DFT results

We ran PET-OMAD-S (machine-learned potential) on titanium orthosilicate (TiSiO4) (No. 65) and found that its G_H is 145.8 GPa, its isotropic Young's modulus in the Voigt–Reuss–Hill (VRH) scheme is 365.3 GPa, its Poisson's ratio ν_H in the Hill approximation is 0.253, its longitudinal sound velocity v_l (polycrystalline) is 10.17 km/s, its speed of sound (shear waves, polycrystal) is 5.848 km/s and its θ_D from elastic constants is 926.5 K.
When HgBe7S5Se3 (P3m1) is calculated with PBEsol, the single-crystal elastic constant C13 is 40.91 GPa, the single-crystal elastic constant C33 is 190.6 GPa, the single-crystal elastic constant C44 is 42.66 GPa, the Poisson's ratio ν_H in the Hill approximation is 0.250, the longitudinal sound velocity v_l (polycrystalline) is 5.960 km/s and the speed of sound (shear waves, polycrystal) is 3.440 km/s.
When lutetium monotelluride (LuTe) (No. 187) is calculated with PBEsol, the bulk elastic modulus is 70 GPa.
We ran HSE06 on Ru2W3C2N3 (P-6m2) (on the lattice of Nb2W3C2N3) and found that its density of states within about 0.2 eV of the Fermi energy is 0.487 states/eV per atom.
We ran BEEF-vdW on Al2CaGa4 (No. 139) and found that its cell volume per atom is 19.6 Å3/atom.
We ran LDA on ordered AlAs0.2Sb0.8 (No. 160) (+3% uniaxial deformation along [1-100]) and found that its ΔE vs. the undeformed cell is 6.219 meV per atom and its σ_uniaxial (tensile > 0) is 2.463 GPa.
We ran PBEsol on elpasolite Cs2I6NaY and found that its cell volume per atom is 44.1 Å3/atom.
When Cu2P2Zr (No. 164) (+4.5% uniaxial deformation along [0001]) is calculated with vdW-DF3-opt1, the density of states within about 0.2 eV of the Fermi energy is 0.178 states/eV per atom.
When strontium titanate (SrTiO3) (No. 74) is calculated with HSE06, the calculated energy gap is 3.38 eV. As measured, SrTiO3 (perovskite) has a band gap of 3.2 eV (n-type anode, band-gap light photon energy).
When CoCr2SnO6 (R3) is calculated with MACE-MPA-0 (machine-learned potential), the cell volume per atom is 11.0 Å3/atom.
When Ge7Si3C4 (R3m) is calculated with PET-MAD-S 1.6 (machine-learned potential), the formation energy from the elements is 0.50 eV per atom.
We ran PBEsol on ordered Mg0.25Cd0.25Hg0.5Se (No. 6) and found that its lowest optical phonon frequency at Γ (imaginary shown as negative) is 20.29 cm^-1.
We ran r2SCAN on Ge2LaPdZn (No. 119) ((110) biaxial strain, ε = -1%) and found that its lowest optical phonon frequency at Γ (imaginary shown as negative) is 29.44 cm^-1.
We ran LDA on MnSe4Zn3 (No. 215) and found that its direction-averaged hole mass m_h (harmonic mean) is 0.712 m₀ and its maximum spin magnetic moment on a single atom is 3.856 μB.
We ran SevenNet-0 (machine-learned potential) on ordered Mg0.25Zn0.75O (No. 38) and found that its formation energy from the elements is -1.75 eV per atom.
When ZrHgSe2 (R-3m) is calculated with PET-OMAD-S (machine-learned potential), the single-crystal elastic constant C44 is 7.39 GPa, the Poisson's ratio ν_H in the Hill approximation is 0.243, the longitudinal sound velocity v_l (polycrystalline) is 2.451 km/s, the speed of sound (shear waves, polycrystal) is 1.428 km/s and the θ_D from elastic constants is 160.3 K.